MnO in R-3m, -3.6% biaxial strain in the (0001) plane, other dimensions held
functional: PBEsol+U
largest spin moment on one atom: 4.396 μB
observed: unstrained MnO (AF rB1 (rhombohedrally distorted B1), R-3m): ordered moment 4.45 μB (for Mn)

AlVNb2O8 (aluminum vanadium niobium oxide) in No. 8, ferromagnetic
functional: HSE
largest spin moment on one atom: 1.821 μB